| formula | symmetry | functional | elastic tensor component C$_{33}$ [GPa] | elastic tensor component C$_{44}$ [GPa] | Poisson's ratio (Voigt–Reuss–Hill average) | estimated Vickers hardness (empirical correlation) [GPa] | longitudinal sound velocity v$_l$ (polycrystalline) [km s⁻¹] | polycrystalline shear wave velocity [km s⁻¹] |
|---|---|---|---|---|---|---|---|---|
| AlGaN2 | P3m1 | DFT-PBEsol | 376.4 | 98.09 | 0.259 | 16.96 | 8.532 | 4.868 |